{"formula": "tetragonal PbSe", "sg": "I4/mmm, tetragonal", "case": "2 GPa", "xc": "rVV10", "lowest optical phonon at the zone centre (negative if imaginary) [cm⁻¹]": 32.40}
{"formula": "tetragonal TiNb2Mo3", "sg": "P4/mmm, tetragonal", "xc": "r2SCAN+SOC", "volume [Å³ per atom]": 16.4}
{"formula": "monoclinic Rb4RuO4", "sg": "C2/m, monoclinic", "xc": "HSE", "shortest distance from Ru to its first shell of neighbours [Å]": 1.880, "longest distance from Ru to its first shell of neighbours [Å]": 1.880}
{"formula": "monoclinic In2GaAs2Sb", "sg": "Cm, monoclinic", "xc": "GGA-PBEsol", "volume [Å³ per atom]": 28.2}
{"formula": "tetragonal CsLiCdTe2", "sg": "I-4m2, tetragonal", "xc": "LAK", "hole mass (harmonic mean over directions) [m_e]": 0.615}
{"formula": "orthorhombic Ba2GeSe4", "sg": "Ama2, orthorhombic", "xc": "r²SCAN", "formation energy [eV per atom]": -1.57}
{"formula": "Ta2Ge", "sg": "I4/mmm", "case": "on the lattice of Ta2Sn", "xc": "SOGGA", "density of states within about 0.2 eV of the Fermi level [states/eV per atom]": 0.486, "mean Fermi velocity [10⁵ m/s]": 5.141}
{"formula": "orthorhombic ScZrNi2", "sg": "Amm2, orthorhombic", "xc": "vdW-DF-cx", "theoretical band gap [eV]": 0.00}
{"formula": "rhombohedral Na2AgTlCl6", "sg": "R3, rhombohedral", "xc": "GGA-PBEsol", "volume [Å³ per atom]": 24.7}
{"formula": "tetragonal Zr3Pd4Sb4", "sg": "I-42m, tetragonal", "xc": "PET-OMAD-S (machine-learned potential)", "volume [Å³ per atom]": 22.4}
{"formula": "BaO4", "sg": "C2/c", "xc": "r2SCAN+D3(BJ)-ATM", "density of states within about 0.4 eV of the Fermi level [states/eV per atom]": 1.032}
{"formula": "MgPb4SSe4", "sg": "R3m", "xc": "r2SCAN+rVV10+SOC", "remark": "doubtful: it includes the strain energy of another functional's geometry", "formation energy [eV per atom]": -0.55}